Simulation summary

(10-10)-oriented Hf1 S2 Sn1 surface (#166), 10.0 Å film / PET-MAD-S 1.6 (machine-learned potential) / surface energy σ: 1.01 J/m^2
(1 0 1)-oriented Ga1 Rh1 Sr1 surface (#129), 3.7 Å film / PET-OMAD-S (machine-learned potential) / surface energy σ: 0.88 J/m^2
(0 0 1)-oriented Pd8 Pt1 Sn2 surface (#71), 5.9 Å film / HSE (remark: doubtful: it includes the strain energy of another functional's geometry) / surface energy σ: 1.42 J/m^2
(1 0 1)-oriented Rh4 Sc4 Y5 surface (#87), 11.8 Å film / HISS (remark: doubtful: it includes the strain energy of another functional's geometry) / surface energy σ: 1.09 J/m^2
(0 1 0)-oriented Cu2 Ni1 Rh1 surface (#12), 6.4 Å film / SevenNet-l3i5 (machine-learned potential) / surface energy σ: 1.91 J/m^2
(0 0 1)-oriented Ga6 Ir4 Y1 surface (#121), 9.2 Å film / HSE (remark: doubtful: it includes the strain energy of another functional's geometry) / surface energy σ: 1.72 J/m^2
CoNiCuAl3 (P4mm), (110) surface, 8.1 Å film / MACE-MPA-0 (machine-learned potential) / surface energy σ: 1.50 J/m^2
(1 1 0)-oriented Ag3 Rh1 Zn4 surface (#123), 10.8 Å film / r2SCAN+D3(BJ)-ATM (remark: doubtful: it includes the strain energy of another functional's geometry) / surface energy σ: 1.42 J/m^2